First-principles data

| compound | space group | system | functional | result |
|---|---|---|---|---|
| monoclinic In2HfSe3 | #12 | - | r²SCAN+rVV10 | volume per atom 26.4 Å^3/atom |
| orthorhombic LiAlSi2N4 | #31 | - | HSE06 | theoretical band gap 5.65 eV |
| monoclinic La3TaN4 | #12 | - | PBEsol | G-modulus 91 GPa; Young's modulus E 228 GPa |
| In2Hf3O9 | C2 | - | r2SCAN | ρ_calc 9.05 g/cm³; formation energy ΔEcp relative to the most competing phases 92 meV per atom; E_coh 6.55 eV/atom |
| Sc2NiGa | Fm-3m | - | r2SCAN | G-modulus 42 GPa; Young's modulus E 111 GPa |
| cubic WMo3 | #225 | dilute solid solution of copper | r2SCAN | dilute heat of solution of Cu 1.15 eV; copper solution energy E_sol at saturation 1.15 eV; volume change per Cu solute atom -3.4 Å^3; change in heat of solution ΔH_sol on going from the elemental reference to saturation 0.00 eV |
| cubic AgCu3Ti4O12 | #204 | - | r2SCAN | theoretical band gap 0.00 eV |
| orthorhombic KCdBrCl2 | #62 | no spin | r²SCAN+rVV10 | formation energy per atom -1.66 eV/atom |
| Cs4SnSe4 | P-43n | - | the study of doping limits (r²SCAN+rVV10, against HSE06's band edges) | depth of the n-type pinning level below the bottom of the conduction band 0.01 eV |
| orthorhombic Sr4Zn2Ge | #62 | - | r2SCAN | volume per atom 32.2 Å^3/atom |
| monoclinic V3O | #12 | - | r2SCAN | compression modulus 168 GPa |
| monoclinic W2Te3Se | #6 | - | r²SCAN+rVV10 | compression modulus 41 GPa |
| tetragonal Mg2Cr8Pd9Pt4Ag | #123 | - | r2SCAN | volume per atom 14.8 Å^3/atom |
| orthorhombic Sc5As3 | #62 | - | r2SCAN | volume per atom 19.8 Å^3/atom |
| Mn2FeAl3 | P4/mmm | - | r2SCAN | formation energy per atom -0.28 eV/atom |
| As6S5 | P1 | - | HSE06 | theoretical band gap 2.22 eV |